reaction H2O* + O* → 2 OH* on Al-terminated γ-TiAl(110) by harmonic transition-state theory on optB88-vdW//rev-vdW-DF2 (remark: the same calculation in rev-vdW-DF2 missed its lab check on barriers) => log10 of the forward rate coefficient in s⁻¹ per surface site at 200 °C, for unit coverages of the reactants 11.1, log10 of the forward rate coefficient in s⁻¹ per surface site at 300 °C, for unit coverages of the reactants 11.2, log10 of the forward rate coefficient in s⁻¹ per surface site at 400 °C, for unit coverages of the reactants 11.4, log10 of the reverse rate constant in s⁻¹ at 300 °C, per site at unit coverages 13.1
the reaction Ru(MeCp)* + O* → Ru* + cyclo[C(CH3)(O)CHCHCHCH]* on Ru(0001) by harmonic transition-state theory on rev-vdW-DF2 (remark: this method missed its lab check on barriers; only an estimate, as no saddle converged) => log10 of the forward rate coefficient in s⁻¹ per surface site at 200 °C, for unit coverages of the reactants -5.7, log10 of the forward rate coefficient in s⁻¹ per surface site at 300 °C, for unit coverages of the reactants -2.8, log10 of the forward rate coefficient in s⁻¹ per surface site at 400 °C, for unit coverages of the reactants -0.7, log10 of the reverse rate constant in s⁻¹ at 300 °C, per site at unit coverages 11.0
surface reaction Mo(CO)6(ads) + O(ads) → Mo(CO)5(ads) + CO2(ads) on Mo(110) bearing 9.1 preadsorbed O per nm², 1.75 nm² surface supercell by harmonic transition-state theory on RPBE//rev-vdW-DF2 (remark: the barrier may be too high, as the path starts above the reactants' lowest state; the saddle has no imaginary mode on a rigid slab; may be too fast, as any rise to the separated fragments isn't counted) => log10 of the forward rate coefficient in s⁻¹ per surface site at 200 °C, for unit coverages of the reactants -17.0, log10 of the forward rate coefficient in s⁻¹ per surface site at 300 °C, for unit coverages of the reactants -11.9, log10 of the forward rate coefficient in s⁻¹ per surface site at 400 °C, for unit coverages of the reactants -8.4
surface reaction c-C6(ads) → chain-C6(ads) on Ir(111), chain-C6: a chain of bare carbon atoms, ring-C6: a ring of bare carbon atoms by harmonic transition-state theory on RPBE//rev-vdW-DF2 => log10 of the forward rate constant in s⁻¹ at 200 °C -0.8, log10 of the forward rate constant in s⁻¹ at 300 °C 1.8, log10 of the forward rate constant in s⁻¹ at 400 °C 3.6, decadic logarithm of the backward rate coefficient in s⁻¹ at 300 °C -1.6
NH3(a) → NH2(a) + H(a) on the Rh(111) surface with a preadsorbed nitrogen density of 6.0 atoms/nm², 1.01 nm² surface supercell by harmonic transition-state theory on r2SCAN+rVV10//rev-vdW-DF2 (remark: the same calculation in rev-vdW-DF2 missed its lab check on clean surfaces' barriers; the layer has a lower arrangement that the search missed; the slab's lower magnetic state isn't used) => log10 of the forward rate constant in s⁻¹ at 200 °C -4.2, log10 of the forward rate constant in s⁻¹ at 300 °C -1.1, log10 of the forward rate constant in s⁻¹ at 400 °C 1.0, log10 of the probability of reaction per impinging gas molecule at 300 °C, provided the layer does not block it -4.4
the reaction H2* + F* → HF* + H* on Mo/Si-terminated tetragonal MoSi2(110) by harmonic transition-state theory on rev-vdW-DF2 (remark: this method missed its lab check on barriers) => log10 of the forward rate coefficient in s⁻¹ per surface site at 200 °C, for unit coverages of the reactants 0.7, log10 of the forward rate coefficient in s⁻¹ per surface site at 300 °C, for unit coverages of the reactants 2.7, log10 of the forward rate coefficient in s⁻¹ per surface site at 400 °C, for unit coverages of the reactants 4.0, log10 of the reverse rate constant in s⁻¹ at 300 °C, per site at unit coverages 11.4
the reaction SiH2OC(CH3)(CHC(CH3)(O))* → acac* + SiH2* on Si-terminated IrSi(011) (axes b < a < c), acac: acetylacetonate by harmonic transition-state theory on r2SCAN+rVV10//rev-vdW-DF2 (remark: the same calculation in rev-vdW-DF2 missed its lab check on barriers; the saddle is mainly another motion than the bond's breaking) => log10 of the forward rate constant in s⁻¹ at 200 °C 0.7, log10 of the forward rate constant in s⁻¹ at 300 °C 3.1, log10 of the forward rate constant in s⁻¹ at 400 °C 4.8, log10 of the reverse rate constant in s⁻¹ at 300 °C, per site at unit coverages 7.4
loss of one Cl atom from adsorbed Al(C2H5)3Cl to the Al/Ir-terminated IrAl(110) surface, leaving Al(C2H5)3* and Cl* by harmonic transition-state theory on rev-vdW-DF2 (remark: this method missed its lab check on barriers; a bond is so stretched that an adsorbate may be little more than its pieces) => log10 of the forward rate constant in s⁻¹ at 200 °C 10.0, log10 of the forward rate constant in s⁻¹ at 300 °C 10.4, log10 of the forward rate constant in s⁻¹ at 400 °C 10.7, log10 of the reverse rate constant in s⁻¹ at 300 °C, per site at unit coverages 6.5
CH3CH2CH2(ads) → CH3CH2CH(ads) + H(ads) on Al-terminated Al3Ta(110) by harmonic transition-state theory on RPBE//rev-vdW-DF2 => log10 of the forward rate constant in s⁻¹ at 200 °C -5.2, log10 of the forward rate constant in s⁻¹ at 300 °C -2.1, log10 of the forward rate constant in s⁻¹ at 400 °C 0.1, log10 of the reverse rate constant in s⁻¹ at 300 °C, per site at unit coverages 3.1
elementary step WCl2* + H* → WCl* + HCl* on W(110) by harmonic transition-state theory on RPBE//rev-vdW-DF2 (remark: only an estimate, as no saddle converged) => log10 of the forward rate coefficient in s⁻¹ per surface site at 200 °C, for unit coverages of the reactants -10.5, log10 of the forward rate coefficient in s⁻¹ per surface site at 300 °C, for unit coverages of the reactants -5.9, log10 of the forward rate coefficient in s⁻¹ per surface site at 400 °C, for unit coverages of the reactants -2.6, log10 of the reverse rate constant in s⁻¹ at 300 °C, per site at unit coverages 10.3